Calculated properties

cubic elemental tin [Pm-3m] | rev-vdW-DF2 | unit cell dimension a 3.070 Å | density 6.811 g/cm³ | average nearest-neighbor distance 3.070 Å | minimum nearest-neighbour distance for Sn 3.070 Å [expt.: Sn (white tin (β, body-centred tetragonal), I41/amd): density 7.3 g/cm³]
orthorhombic lead zirconium oxide [Amm2] | HSE06@PBE | calculated band gap 3.6 eV
orthorhombic Sr3HfTi2O9 [Cmmm], +1% biaxial strain in the (001) plane | DFT (PBEsol) | effective mass of electrons 0.64 m0
tetragonal TiWRu2 [P4/mmm], -4.5% biaxial strain in the (001) plane | r2SCAN meta-GGA | unit cell dimension a 2.844 Å | lattice parameter c 6.967 Å | density 12.79 g/cm³ | average nearest-neighbor distance 2.625 Å | d_min(Ru–first shell) 2.589 Å | largest Ru–ligand distance in the first coordination shell 3.261 Å
PbZnSeTe [R3m] | DFT-LDA | hole conductivity effective mass (directional harmonic mean) 0.549 m0
tetragonal Ba2SO [P4/mmm] | DFT (PBE) | calculated min. direct gap 1.591 eV
chalcopyrite zinc germanium diarsenide, +1.5% uniaxial strain along [001], other dimensions held | DFT (PBE) | total energy per atom referenced to zero strain 1.433 meV/atom | applied uniaxial stress (σ > 0 for tension) 1.339 GPa
tetragonal ordered Rb0.5K0.5NbO3 [P4/mmm], +0.8% uniaxial strain along [001] | r2SCAN meta-GGA | total energy per atom referenced to zero strain 0.969 meV/atom | applied uniaxial stress (σ > 0 for tension) 2.942 GPa
orthorhombic ZrMo3Fe3Ge6 [Cmm2] | DFT (PBEsol) (remark: not the ground state; doubtful: it includes the strain energy of another functional's geometry) | enthalpy of formation -0.2 eV/atom
1T-titanium(IV) selenide, -2% biaxial strain in the (0001) plane | rev-vdW-DF2 | lowest optical phonon frequency at Γ (imaginary shown as negative) 138.3 cm^-1
rhombohedral ordered Sr0.5Ca0.5S0.5Te0.5 [R3m], -2% uniaxial strain along [0001] | DFT (PBE) | volume per atom 30 A^3/atom
hexagonal ordered CdSe0.5Te0.5 [P-6m2] | DFT (PBE) | density of electronic states g(E) within roughly 0.2 eV on either side of the Fermi level 0.149 states/eV per atom | mean Fermi speed 3.753 10⁵ m/s